optB88-vdW//rev-vdW-DF2 run on reaction Si2H6* → 2 SiH3* on Si-terminated tetragonal MoSi2(112) precovered with 4.0 N(CH3)2 per nm², 1.24 nm² cell (remark: not checked against measurements; an adsorbed state may be short-lived) finished: reaction energy at infinite separation of the adsorbed species = -0.38 eV
LAK with a full core hole on r2SCAN geometries run on amorphous ternary oxide containing indium and gallium in a mole ratio of 1 to 2, O atom (neighbours Ga at 1.82 Å (which has 4 O), Ga at 1.88 Å (4 O), In at 2.12 Å (5 O)), defect-free, quenched sample 1, 1 eV broadening, energy scale calibrated to ZnO's measured peak (remark: such values missed their lab check; a learned potential made the glass) finished: oxygen K-edge photoabsorption onset (defined by σ reaching 0.25 Mb) = 532.75 eV, intensity-weighted mean energy of the O K-edge absorption (528–548 eV) = 538.76 eV, position of the 1st of 3 absorption peaks at the O K edge = 534.1 eV, O K-edge absorption peak energy (2nd of 3 peaks) = 536.3 eV, O K-edge photoabsorption peak location (no. 3 of 3) = 537.7 eV
r²SCAN run on amorphous ternary oxide containing gallium and zinc in a mole ratio of 1 to 1, O atom (bonded to 1 Ga and 2 Zn; 2.81 Å from the defect) at an O vacancy holding two H (charge +2; as one H on metal and a hydroxyl; the missing O was bonded to 1 Ga and 2 Zn; nearest metals Ga at 1.7 Å, Zn at 2.1 Å, Zn at 2.1 Å, Zn at 2.9 Å and Zn at 3.8 Å) (remark: such values missed their lab check; a learned potential made the glass; the sign means little, as η is near 1) finished: nuclear quadrupole coupling constant C_Q of ¹⁷O = 4.65 MHz, asymmetry parameter η of the electric field gradient tensor = 0.92
PBEsol run on rutile TiO2 with 1 Ti replaced by Y and 1 interstitial lithium in a supercell of 16 formula units, lowest arrangement found, stress-free, space group P1, the ideal rutile cell's axes a ≤ b, single domain at 0 K and fixed strain (remark: the same calculation in r2SCAN+rVV10 missed its lab check; the rutile cell can't hold a distortion that may lower it; undoped rutile TiO2 comes out much too soft) finished: dielectric constant along c between fields of ±1 MV/cm = 248, induced polarization at 1 MV/cm in the stiffer direction along the c axis = 21.78 μC/cm2, stored energy per unit volume at 1 MV/cm applied along c in the stiffer sense = 10.31 J/cm³, field-induced polarisation along c at 1 MV/cm, softer sense = 21.96 μC/cm2, electrostatic energy density stored under a field of 1 MV/cm applied in the softer sense of the c axis = 10.66 J/cm³